First-principles data

With r2SCAN-D4//ωB97X-D3(BJ), we obtain for dissociative electron attachment to gas-phase SnF3(OH) producing SnF3⁻ and OH (remark: not checked against measurements) a thermochemical threshold energy at 0 K of -0.51 eV.
With HSE06//r2SCAN+rVV10, we obtain for the removal of one surface atom as H2O(g) on hydroxylated rutile SnO2(110), with 4.7 terminal OH and 4.7 bridging OH per nm², after adsorbing 3.1 HF per nm² (A = 1.29 nm² per surface cell) (remark: not checked against measurements; an upper bound; sensitive to the slab's thickness) a removal energy (at the easiest site found, with any ligands taken from the surface) of 0.69 eV.
Calculations on Co on a lattice site (CoSi) in diamond cubic Si (space group Fd-3m, No. 227) (q = +1) with r²SCAN yield a distance from Co to Si (the 4 nearest Si) of 2.25 Å and a stretching force constant between Co and Si (the 4 nearest Si) of 7.4 eV/Å².
With r²SCAN, we obtain for an O vacancy in amorphous In-Zn oxide (In:Zn = 1:5) (150-atom sample no. 6, Fermi level at the conduction band minimum, against ½O2) (remark: a learned potential made the glass; not checked against measurements; corrected for the glass's own relaxation) a formation energy at the most stable site (charge +2) of 1.73 eV and a formation energy at the most stable site (charge 0) of 2.71 eV.